Simulation summary

We ran r²SCAN+rVV10 on HfO2:Al (Pca2₁, 6.25% cation-site substitution, 1.56% of O sites vacant for charge balance) (-1% biaxially strained (111) film, disorder represented by a single Hf30Al2O63 SQS, concerted polarization flip via Pbcm as the oxygens pass between cations from one side of their plane to the other) and found that its average anion displacement relative to the cations is 0.727 Å and its anion effective charge Z_eff averaged over its displacement is -2.03 e.
When polar o-ZrO2 with 6.25% of the cations replaced by Sn (no applied stress, Zr30Sn2O64 quasirandom supercell (one configuration), homogeneous reversal via polar-spacer layer interchange) is calculated with r²SCAN+rVV10, the average anion displacement relative to the cations is 0.558 Å and the anion effective charge Z_eff averaged over its displacement is -1.96 e.